{"compound": "monoclinic Pr₂(HPO₃)₃·H₂O", "space_group": "P2₁/c, no. 14", "method": "DFT (r2SCAN)", "G-modulus [GPa]": 27.2, "Young's modulus (Y) [GPa]": 69.8, "Poisson ratio (ν)": 0.28, "crystal density [g/cm3]": 3.71, "K [GPa]": 51.2, "A^U": 0.55}
{"compound": "Fe2TcI8", "space_group": "C2/m", "method": "r²SCAN+U+rVV10", "mean atomic volume [A^3/atom]": 37.2}
{"compound": "EuReO4", "space_group": "Cmcm", "method": "DFT (r2SCAN)", "mean net atomic charge of Eu from Bader analysis [e]": 1.93, "mean net atomic charge of Re from Bader analysis [e]": 2.75, "mean net atomic charge of O from Bader analysis [e]": -1.17}
{"compound": "monoclinic Hf₄ZrMo", "space_group": "C2/m, no. 12", "method": "DFT (r2SCAN)", "real permittivity ε′ at 633 nm": 0.54, "optical dielectric constant (imaginary part, 633 nm)": 16}
{"compound": "monoclinic KMnPaO₅", "space_group": "C2/c, no. 15", "method": "r²SCAN+U", "electric field gradient Vzz at K [×10²¹ V/m²]": -3.41, "η of the EFG at K": 1, "K quadrupolar coupling constant CQ (absolute value) [MHz]": 4.98, "highest nuclear quadrupole resonance frequency of potassium [MHz]": 2.87, "electric field gradient Vzz at Mn [×10²¹ V/m²]": 1.69, "η of the EFG at Mn": 0.55}
{"compound": "tetragonal LaCoAl₄Si₂", "space_group": "P4/mmm, no. 123", "method": "DFT (r2SCAN)", "reflectance (λ = 450 nm) [%]": 54, "reflectance (λ = 550 nm) [%]": 53, "reflectance (λ = 633 nm) [%]": 55, "reflectance (λ = 650 nm) [%]": 55}
{"compound": "monoclinic Rb₂PaU₂S₆", "space_group": "C2/m, no. 12", "method": "r²SCAN+rVV10", "energy above the convex hull [meV/atom]": 36, "cohesive energy (E_coh) [eV atom⁻¹]": 5.34, "crystal density [g/cm3]": 5.30, "heat of formation with spin-orbit effects included [eV atom⁻¹]": -1.784}
{"compound": "cubic Sr₄Ta₃VO₁₂", "space_group": "Im-3m, no. 229", "method": "r²SCAN+U", "E_f [eV atom⁻¹]": -3.25}
{"compound": "tetragonal CuMgNiF₆", "space_group": "P4₂nm, no. 102", "method": "r²SCAN+U", "energy above the convex hull [meV/atom]": 16, "crystal density [g/cm3]": 4.35}
{"compound": "orthorhombic Mg₂Sn", "space_group": "Pnma, no. 62", "method": "DFT (r2SCAN)", "absorptive part of the interband relative permittivity at 3 eV": 23, "absorptive part of the interband relative permittivity at 5 eV": 3.5}
{"compound": "tetragonal Sc₂HfRh₅Si₂", "space_group": "P4/mbm, no. 127", "method": "DFT (r2SCAN)", "real permittivity ε′ at 633 nm": 4.7, "optical dielectric constant (imaginary part, 633 nm)": 13}
{"compound": "cubic DyRh₃C", "space_group": "Pm-3m, no. 221", "method": "DFT (r2SCAN)", "Dy 5d partial density of states at the Fermi level per eV per Dy atom": 0.014, "Rh 4d partial density of states at the Fermi level per eV per Rh atom": 0.12, "C 2p partial density of states at the Fermi level per eV per C atom": 0.053}
{"compound": "CaPd5", "space_group": "P6/mmm", "method": "DFT (r2SCAN)", "nearest-neighbour Pd–Pd distance [angstrom]": 2.65, "dNN(Ca–Pd) [angstrom]": 3.06}
{"compound": "ScCu3Ge2", "space_group": "C2/m", "method": "DFT (r2SCAN)", "mean net atomic charge of Sc from Bader analysis [e]": 1.57, "mean net atomic charge of Cu from Bader analysis [e]": -0.15, "mean net atomic charge of Ge from Bader analysis [e]": -0.57}
{"compound": "MAX-phase Ti₂AlN", "method": "DFT (r2SCAN)", "Al quadrupolar coupling constant CQ (absolute value) [MHz]": 14.4, "highest nuclear quadrupole resonance frequency of aluminum [MHz]": 4.31, "electric field gradient Vzz at N [×10²¹ V/m²]": 0.22, "η of the EFG at N": 0.00, "N quadrupolar coupling constant CQ (absolute value) [MHz]": 0.108, "highest nuclear quadrupole resonance frequency of nitrogen [MHz]": 0.081}
{"compound": "monoclinic HfTi₂Ni₂Pd₂As₄", "space_group": "Pm, no. 6", "method": "DFT (r2SCAN)", "average atomic basin volume of hafnium from Bader analysis [Å^3]": 13.3, "average atomic basin volume of titanium from Bader analysis [Å^3]": 10.3, "average atomic basin volume of nickel from Bader analysis [Å^3]": 12.6, "average atomic basin volume of palladium from Bader analysis [Å^3]": 18.3, "average atomic basin volume of arsenic from Bader analysis [Å^3]": 20.2}